[DFT-r2SCAN] Fe2RhAu (space group P4/mmm): EFG Vzz (Rh) = 0.87 ×10²¹ V/m², EFG Vzz (Au) = 11.4 ×10²¹ V/m², asymmetry parameter of the electric field gradient at Au = 0.00
[DFT-r2SCAN] PtCuAg (space group I4mm): EFG Vzz (Pt) = 6.09 ×10²¹ V/m², asymmetry parameter of the electric field gradient at Pt = 0.00
[DFT-r2SCAN] Sc3OsZn2 (space group Cmmm): EFG Vzz (Os) = -13.4 ×10²¹ V/m², asymmetry parameter of the electric field gradient at Os = 0.87, absolute value of the nuclear quadrupole coupling constant of osmium = 280 MHz, highest ν_NQR(Os) = 156 MHz
[DFT-r2SCAN] Sr4Ir2Zn3 (space group C2/m): EFG Vzz (Ir) = 21.1 ×10²¹ V/m², asymmetry parameter of the electric field gradient at Ir = 0.54, absolute value of the nuclear quadrupole coupling constant of iridium = 416 MHz, highest ν_NQR(Ir) = 218 MHz
[DFT-r2SCAN] Sr2HgO2Br2 (space group C2/m): EFG Vzz (Hg) = -69.3 ×10²¹ V/m², asymmetry parameter of the electric field gradient at Hg = 0.13
[DFT-r2SCAN] Ba3IrIn2 (space group C2/c): EFG Vzz (Ir) = -43.2 ×10²¹ V/m², asymmetry parameter of the electric field gradient at Ir = 0.10, absolute value of the nuclear quadrupole coupling constant of iridium = 852 MHz, highest ν_NQR(Ir) = 427 MHz
[DFT-r2SCAN] SrCoIrGe2 (space group I-4m2): EFG Vzz (Ir) = 2.86 ×10²¹ V/m², asymmetry parameter of the electric field gradient at Ir = 0.30, absolute value of the nuclear quadrupole coupling constant of iridium = 56.5 MHz, highest ν_NQR(Ir) = 28.7 MHz
[DFT-r2SCAN] Na4InIr3S8 (space group R-3m): EFG Vzz (Ir) = 10.3 ×10²¹ V/m², asymmetry parameter of the electric field gradient at Ir = 0.15
[DFT-r2SCAN] Mg2Ir2Ga (space group P4/mbm): EFG Vzz (Ir) = -7.45 ×10²¹ V/m², asymmetry parameter of the electric field gradient at Ir = 0.69
[DFT-r2SCAN] HfZr2NiIr2Al3 (space group Amm2): EFG Vzz (Ir) = 43.3 ×10²¹ V/m², asymmetry parameter of the electric field gradient at Ir = 0.04, absolute value of the nuclear quadrupole coupling constant of iridium = 855 MHz, highest ν_NQR(Ir) = 428 MHz
[DFT-r2SCAN] YSc2Au2 (space group P4/mbm): EFG Vzz (Au) = 21.8 ×10²¹ V/m², asymmetry parameter of the electric field gradient at Au = 0.94, absolute value of the nuclear quadrupole coupling constant of gold = 288 MHz, highest ν_NQR(Au) = 164 MHz
[r²SCAN+rVV10] Sr2IrN (space group I-42d): EFG Vzz (Ir) = -57.6 ×10²¹ V/m², asymmetry parameter of the electric field gradient at Ir = 0.00
[DFT-r2SCAN] BaIrAgIn2 (space group P4/mmm): EFG Vzz (Ir) = -3.10 ×10²¹ V/m², asymmetry parameter of the electric field gradient at Ir = 0.00
[r²SCAN+rVV10] ZnAu2F8 (space group C2/m): EFG Vzz (Au) = -31.1 ×10²¹ V/m², asymmetry parameter of the electric field gradient at Au = 0.04
[r²SCAN+rVV10] Li2HgGa2Br6 (space group P-1): EFG Vzz (Hg) = 9.56 ×10²¹ V/m², asymmetry parameter of the electric field gradient at Hg = 0.60
[DFT-r2SCAN] YHf2Ir3 (space group P4/mmm): EFG Vzz (Hf) = 3.80 ×10²¹ V/m², absolute value of the nuclear quadrupole coupling constant of hafnium = 309 MHz, highest ν_NQR(Hf) = 66.3 MHz